tetragonal Bi1 Ca2 Cs2 Sb1 [P4mm, No. 99] / GGA-PBEsol / K0: 18 GPa
Pt5Cd [C2/m] / GGA-PBEsol (remark: without LO-TO splitting) / highest phonon wavenumber at q = 0 (without LO–TO splitting): 202 cm^-1